[transition-state theory on optB88-vdW//r2SCAN+rVV10] monoclinic ZrO2(-111), hydroxylated (4.5 bridging OH per nm²), reaction [C2H5O]* + Hf(NMe2)4 → NMe2* + [C2H5O]Hf(NMe2)3 (Hf(NMe2)4 = tetrakis(dimethylamido)hafnium) at a full inhibitor layer of ethanol (bound by EtOH + OH* → C2H5O* + H2O; 4.5 per nm²), less one molecule per cell,, 1.33 nm² slab cell, gas phase at 10 Pa (remark: not checked against measurements; a higher saddle may lie on the way; no saddle was found; the products lie above the transition state; with estimated vibrations): log10 of the net rate per site in s⁻¹ at 150 °C, ignoring competing reactions = -19.2, log10 of the net rate per site in s⁻¹ at 250 °C, ignoring competing reactions = -15.0, log10 of the net rate per site in s⁻¹ at 350 °C, ignoring competing reactions = -12.1
[r2SCAN + Boltzmann transport with electron-phonon scattering] cubic YHg (Pm-3m) (remark: this method missed its lab check on Hall coefficients for a constant mean free path; the functionals disagree on the Hall coefficient's sign): ordinary Hall coefficient for ωcτ ≪ 1 at 295 K (RH < 0 for electrons) = -0.806 ×10⁻¹⁰ m³/C, phonon-limited Hall mobility μH at 295 K = 2.4 cm²/(V s)
[DFT-r2SCAN] low quartz (SiO2), Se(O) defect, net magnetization 1 μB (q = -1), 0 μB (q = -2), metastable geometry for q = -1 (remark: one charge is never the lowest (negative U); such barriers missed their lab check, and real ones can be far lower): classical electron capture barrier at charge -1 from the configuration coordinate diagram = 0.29 eV, Marcus barrier height for electron trapping at the defect with charge -1 = 0.35 eV
[harmonic transition-state theory on r2SCAN+rVV10//rev-vdW-DF2] bond scission of adsorbed CHCHCHCHC that gives CHCHCCHC* and H* on cobalt (0001) (remark: the same calculation in rev-vdW-DF2 missed its lab check on barriers; its magnetic state may differ from rev-vdW-DF2's): log10(kf/s⁻¹) at 200 °C = 7.5, log10(kf/s⁻¹) at 300 °C = 8.5, log10(kf/s⁻¹) at 400 °C = 9.2, log10 kb (s⁻¹ per site, unit coverages) at 300 °C = 8.5
[HSE06 ΔSCF on r2SCAN+rVV10 geometries] hydroxylated α-Al2O3(0001) termination with 15.3 μ-OH/nm², B atom (bonded to 3 Br, and to O of the surface) of intact adsorbed BBr3, adsorbate coverage of 0.73 per nm² (remark: its lab check passed, but had no case like this; a bond of the surface opens): B 1s core-level binding energy (CLBE, from the surface's pre-adsorption vacuum level, aligned to one measured peak) = 196.86 eV
[DFT-r2SCAN] diffusion of the Al self-interstitial along the Σ5 (310)[001] symmetric tilt grain boundary in L12 Al3Sc (remark: not checked against measurements; may depend on the cell's width): [1-30] migration barrier = 1.91 eV, lowest activation energy for migration along the boundary minus that in the bulk = -0.05 eV, migration barrier in the easiest direction minus the bulk's, plus the segregation energy = -2.37 eV
[RPBE//rev-vdW-DF2] CC(O)O on Mo(110) (remark: the same calculation in rev-vdW-DF2 missed its lab check): formation energy (gas-phase references: CH4, H2O, H2) = 3.13 eV
[transition-state theory on r2SCAN+rVV10] isolated Rh adatom at a close-packed step edge of W(110) (remark: this method missed its lab check on barriers; the slab's magnetism may be an artefact; the prefactor is assumed, and may be tenfold off): per-path rate constant for interlayer exchange down the step at 25 °C = 4.4e-17 s⁻¹, per-path rate constant for interlayer exchange down the step at 100 °C = 2.4e-11 s⁻¹, per-path rate constant for interlayer exchange down the step at 250 °C = 8.4e-05 s⁻¹, per-path rate constant for interlayer exchange down the step at 400 °C = 0.36 s⁻¹
[transition-state theory on r2SCAN-D4//PBE0-D3(BJ)] gas-phase reaction Zr(MeCp)2Me(OMe) + HF → Zr(MeCp)MeF(OMe) + MeCpH (remark: not checked against measurements; the barrier from the reactants' complex may be much higher): log10 of the pseudo-first-order rate constant in s⁻¹ at 100 Pa of co-reactant and 200 °C = -0.6, log10 of the pseudo-first-order rate constant in s⁻¹ at 100 Pa of co-reactant and 300 °C = 0.0, log10 of the pseudo-first-order rate constant in s⁻¹ at 100 Pa of co-reactant and 400 °C = 0.3
[B2GP-PLYP-D3(BJ)//ωB97X-D3(BJ)] gas-phase ion-pair formation e⁻ + AlHEt → AlEt⁺ + H⁻ + e⁻ (remark: not checked against measurements): 0 K thermochemical threshold energy = 8.86 eV
[DFT-HSE06] InGaZnO4 (P2/m), Al on Ga's site next to a vacancy of Ga, Ga and Zn ordered in rows, charge -2, spin 1/2, about Cs symmetry, nucleus: O with 1 Al at 1.83 Å and 2 Zn at 2.08 Å, with the most spin: ¹⁷O HFC principal value Aii (lowest in magnitude) = 60.6 MHz, ¹⁷O A-tensor eigenvalue of intermediate magnitude = 62.1 MHz, ¹⁷O A-tensor eigenvalue of largest magnitude = -297 MHz, core contribution to the ¹⁷O Fermi contact term = 102 MHz
[HSE06 (partly with r2SCAN force constants) + T-matrix and Boltzmann transport] cubic BAs, Ga(B) defect, zero net charge (remark: the same calculation in r2SCAN missed its lab check): lattice thermal conductivity (LTC) with 1 × 10^17 defects/cm^3 at room temperature = 1590 W/m-K, 300 K lattice thermal conductivity at a defect density of 1E18 cm-3 = 1340 W/m-K, phonon thermal conductivity at room temperature and a defect density of 1 × 10¹⁹ cm⁻³ = 632 W/m-K, κ_latt(300 K) at a defect concentration of 1×10²⁰ cm⁻³ = 183 W/m-K, lattice thermal conductivity κL (300 K, 1e21 defects/cm³) = 63.6 W/m-K